* Ti2Ru4PtAl3 (space group No. 160), (11-20) surface plane, thickness t = 4.3 Å: HSE12 density of states within about 0.2 eV of the Fermi level 0.331 states/eV per atom
* Ag2SnSe3 (space group No. 8), Vac_Se^0 defect (next to 3 Ag and 1 Sn), vs. pure elements, 36 atoms/cell: r²SCAN+D3(BJ)-ATM defect formation energy 1.17 eV
* Li2BiSbTe4 (space group P2/m), neutral Sb-on-Te antisite (next to 2 Bi, 3 Li and 1 Sb), 32-atom cell, from the pure elements: DFT (PBEsol) defect formation energy 1.09 eV
* RuBC (space group No. 38): RPA@r²SCAN (remark: doubtful: it includes the strain energy of another functional's geometry) energy of mixing from RuB2 and RuC2 in the Pmmn structure 42.08 meV/atom
* TiSn3S7Se (space group No. 160), Bi_Sn defect, substitution level 1/6: DFT (LDA) (remark: doubtful: it includes the strain energy of another functional's geometry) substitution energy 0.98 eV
* CuAl5 (space group No. 47), (110) surface plane, thickness t = 6.7 Å: DFT (PBEsol) density of states within about 0.2 eV of the Fermi level 0.472 states/eV per atom
* PdF4 (space group No. 64), 2D sheet, number of layers: 1: r²SCAN+D3(BJ)-ATM energy of formation -1.24 eV/atom
* In2HfO5, (001) slab, ≈11-Å-thick layer with the outermost In substituted by Ga, indices in the ordered crystal's lattice basis: rev-vdW-DF2 ionization energy 7.10 eV
* Cr6IrRh (space group No. 200): DFT (r2SCAN) volume 12.1 Å³/atom
* Ba3Sr4O7 (space group No. 71), S_O defect (site 4 of 4), substitution level 1/14: HSE12s calculated widest gap near the Fermi level 3.782 eV, calculated gap between filled and empty levels 3.782 eV
* Ti3Ru4Al (space group No. 139), (100) surface plane, thickness t = 6.4 Å: DFT (PBEsol) work function 4.67 eV
* Zr2MoSi6 (space group C222), neutral Mo-on-Si antisite (next to 1 Mo, 5 Si and 4 Zr), 36-atom cell, from the pure elements: DFT (PBEsol) defect formation energy 2.55 eV